[LAK on r²SCAN geometries] amorphous In-Ga-Zn oxide (In:Ga:Zn = 3:2:1), O atom (bonded to 1 In and 2 Ga at 1.83 to 2.12 Å), defect-free, quenched sample 1 (remark: such values missed their lab check; a learned potential made the glass): ¹⁷O quadrupole coupling constant (C_Q) = 3.13 MHz
[GGA-PBEsol] wurtzite AlN with 8.33% Mg on the cation sublattice and 8.33% O on the anion sublattice, stress-free, one quasi-random Al44Mg4N44O4 cell, uniform polarization reversal through the layered hexagonal structure: ½ΔP on switching, c-axis component = 127.5 μC cm⁻²
[r²SCAN+rVV10] hexafluoroacetylacetone (enol) adsorbed on Ru(0001), with a quarter layer of O in hcp hollows (2×2), coverage 0.99 per nm², intact (remark: not checked against measurements): Ead (negative values indicate attraction to the surface) = -1.50 eV
[HISS] an O vacancy near the interface of amorphous Al2O3 on amorphous InGaZn4O7, 3.8 Å into the amorphous InGaZn4O7 from interface 2, at a site bonded to 1 Ga + 1 In + 1 Zn (remark: one site in one model; the defect moves or rebonds away from this site; a nearby site is lower; a lower state of another sort isn't counted; not converged with the cell's size; a lower structure may be missing; the same calculation in HSE06 missed its lab check): +2/0 CTL referenced to the VBM of amorphous InGaZn₄O₇ = 2.33 eV
[r²SCAN with HSE06 band edges] cubic BN, point defect As(B) (remark: an unsure finite-size correction): ZPL position for hole capture by a center of charge +1 = 3.98 eV, relaxation energy for hole capture in charge state +1 = 1.36 eV, average phonon energy for hole capture in charge state +1 = 96 meV, HR factor S, lower limit (h⁺ capture, charge state +1) = 14.2, classical nonradiative hole-trapping barrier (defect charge +1 before capture) = 1.26 eV, FWHM at 300 K of the luminescence from hole capture by a centre of charge +1 = 0.87 eV
[LAK on r²SCAN geometries] amorphous Ga2O3, O atom (bonded to 3 Ga; 3.77 Å from the defect) at interstitial H (charge +1; as a hydroxyl; nearest metals Ga at 2.4 Å, Ga at 2.6 Å, Ga at 2.6 Å, Ga at 3.1 Å and Ga at 3.4 Å) (remark: such values missed their lab check; a learned potential made the glass; includes a lasting rearrangement of the glass): ¹⁷O quadrupole coupling constant (C_Q) = 5.63 MHz
[PBE0-D3(BJ)//ωB97X-D3(BJ)] post-reaction complex of the ligand exchange IrF₆ + Al(CH₃)₃ → Ir(CH₃)F₅ + Al(CH₃)₂F in the gas phase, quartet (remark: not checked against measurements; strong spin-orbit coupling is left out): relative enthalpy ΔH at 298 K (isolated reactants taken as zero) = -470.3 kJ/mol
[r²SCAN+rVV10] CO adsorbed on bare Si0.5Ge0.5(100), with buckled dimers (p(2×2)), coverage 0.82 per nm², intact (remark: one random arrangement of the alloy): deformation energy of the surface = 0.15 eV, adsorbate distortion energy = 0.01 eV, adsorbate-surface interaction energy E_int at the adsorbed geometry = -1.29 eV, non-local van der Waals contribution to the adsorption energy = -0.11 eV, change in zero-point vibrational energy on adsorption = 0.07 eV, harmonic wavenumber of the highest-frequency adsorbate mode = 2070 cm⁻¹
[rev-vdW-DF2 on r²SCAN+rVV10 geometries] Si₂₇C₁₈O₄₅H₅₄ model of porous organosilicate glass (SiCOH) with two methyls for every three silicon atoms, one N2 molecule, at one cell's bottleneck, centred 2.98 Å from the nearest atom of the undisturbed glass, closest contact N to H 2.96 Å (remark: not checked against measurements; the glass is a bond-switching model; what the saddle joins is unconfirmed; a lower path may be missing; the top is approximate, as no saddle converged): gas permeation barrier, taken as the maximum insertion energy along the easiest path through the glass with respect to the free gas = -0.11 eV, energy barrier for diffusion along the easiest path through the glass (highest point minus lowest-energy site) = 0.08 eV
[HISS] near-interface oxygen vacancy in a-ZrO₂/a-Al₂O₃, 3.1 Å into the amorphous ZrO2 from interface 2, at a site bonded to 2 Zr, Fermi level at the VBM of amorphous ZrO2, against O2 molecules (remark: one site in one model; not checked against measurements): E_f (q = +1) = 1.89 eV
[PBEsol ΔSCF on HSE06 geometries] amorphous HfO₂/amorphous SiO₂ heterostructure, Hf atom (bonded to 5 O at 1.94 to 2.15 Å; 2.2 Å from the defect's centre; 0.8 Å into the amorphous HfO2 from the interface) at an O vacancy (charge +1; spin moment 1 μB; 2.7 Å into the amorphous HfO2 from the interface) in a stack (remark: atoms' shifts narrowly missed their lab check; one small model of the interface; includes a wider rearrangement of the stack; includes a move of the unpaired electrons, which photoemission may not show; the frozen core made Hf's shifts 21% too large in test molecules): contribution of final-state screening to the hafnium 4f XPS shift compared with the same atom without the defect = -0.46 eV
[a collision-limit estimate on PBE0-D3(BJ)] gas-phase reaction SiH → Si + H (remark: not checked against measurements): log10 k∞ (s⁻¹), upper bound, 200 °C = -17.1, log10 k∞ (s⁻¹), upper bound, 300 °C = -11.5, log10 k∞ (s⁻¹), upper bound, 400 °C = -7.5
[r²SCAN+rVV10 with HSE06 band edges] 2H-MoS2 [P63/mmc], H on S's site (remark: this method missed its lab check): highest thermodynamically stable charge state = 1 e, lowest stable charge state q = -1 e
[GGA-PBEsol] single Co adatom on the Mo_0.75Al_0.25 top layer of Mo(110) (remark: not checked against measurements; functionals disagree on its spin; the added element's arrangement is assumed): surface migration energy by the hopping mechanism, easiest direction = 0.813 eV
[rev-vdW-DF2//r²SCAN+rVV10] HBr on the bare p(2×2)-reconstructed Si(100) surface with buckled dimers, coverage 0.85 per nm², reacted: split into Br (on Si) and H (on Si), 1 Br-H bond opened (remark: the same calculation in r2SCAN+rVV10 missed its lab check): reactive adsorption energy from the gas (negative if exothermic) = -2.74 eV
[r²SCAN + transition-state theory with r²SCAN vibrations] PdSi [Pnma], stoichiometric crystal (remark: this method missed its lab check on diffusion in compounds; a lower path may exist): diffusion activation energy Q in the a direction at 300 °C for net transport of entire formula units (not tracer diffusion) = 2.41 eV, base-10 logarithm of the formula-unit diffusion coefficient for net, non-tracer transport parallel to a, in cm²/s, at 100 °C = -34.2, base-10 logarithm of the formula-unit diffusion coefficient for net, non-tracer transport parallel to a, in cm²/s, at 300 °C = -22.8, base-10 logarithm of the formula-unit diffusion coefficient for net, non-tracer transport parallel to a, in cm²/s, at 400 °C = -19.6, a-axis Arrhenius prefactor of the formula-unit diffusivity for net mass transport, non-tracer = 0.03 cm²/s, activation volume ΔV* of the net-transport diffusion coefficient of complete formula units along a (not a tracer coefficient) = 1.04 atomic volumes
[ωB97M-V//ωB97X-D3(BJ)] dissociative electron capture by gaseous GaCl₂(PH₃) to form the GaCl₂⁻ anion and neutral PH₃ (remark: not checked against measurements): thermochemical threshold at 0 K = -2.71 eV
[r²SCAN-D4/SMD//B3LYP-D4 with no outer waters] substitution of NH₃ for H₂O in aqueous [Pb(NH₃)₃(H₂O)₂]²⁺ to form [Pb(NH₃)₄(H₂O)]²⁺ (remark: the same calculation in ωB97M-V/SMD missed its lab check; the method's mean absolute error on like measurements is 8.8 log units): base-10 logarithm of the binding constant K at 25 °C = 0.7
[r²SCAN-D4//ωB97X-D3(BJ)] gas-phase dissociative ionization e⁻ + Ge(OH)(hfac) → Ge(OH)⁺ + hfac + 2 e⁻, hfac: hexafluoroacetylacetonato (remark: not checked against measurements): thermochemical threshold at 0 K = 11.18 eV
[r²SCAN] ZnS [F-43m], antiphase boundary on (110), after sliding sideways from the ideal structure, with 10×10²⁰ free holes per cm³: excess volume per unit fault area, ΔV/A = 0.118 Å
[transition-state theory on rev-vdW-DF2//r²SCAN+rVV10] amorphous SiO2 with 4.1 OH per nm², reaction OH* + pyrrole → NC4H4* + H2O, 1.45 nm² cell, gas at 10 Pa (remark: this method missed its lab check on sticking probabilities; an approximate top, which may be no true saddle; one patch of a glass that a learned potential made; the slab has a lower form): log10(k_−1/s⁻¹) for the reverse step at 250 °C = 10.1, log10 γ (γ = reaction probability per collision) at 250 °C = -12.4
[HSE06 + Boltzmann transport with a constant mean free path] KAu₄In₆ [P6̄m2], r2SCAN structure (remark: the same calculation in r2SCAN missed its lab check): normal Hall coefficient at 295 K (low field along a, negative for n-type conduction) = 1.89 ×10⁻¹⁰ m³/C, low-field ordinary Hall coefficient RH at 295 K for B ∥ c = 9.71 ×10⁻¹⁰ m³/C, directional mean of the ordinary Hall coefficient for ωcτ ≪ 1 at 295 K (RH < 0 for electrons) = 4.50 ×10⁻¹⁰ m³/C
[RPBE//r²SCAN+rVV10] (110)-oriented W with a (2×1) superstructure of O in threefold hollows (one O per two surface W atoms), aniline adsorbed, 1.13 nm² cell (remark: not checked against measurements): molecular adsorption energy, E(surface + molecule) − E(surface) − E(molecule) = 0.06 eV
[rev-vdW-DF2] nitrogen incorporated at one Si lattice site 0.6 Å beneath the Si-terminated (111) surface of TiSi₂ (C54), axes a < b < c, N relaxes off the site (remark: this method missed its lab check on pure metals; the clean surface is partly reconstructed; metastable, as a structure with a displaced host atom lies lower): substitution energy of N for Si (N referenced to gas-phase NH₃ minus 3/2 H₂, Si to solid Si) = 0.67 eV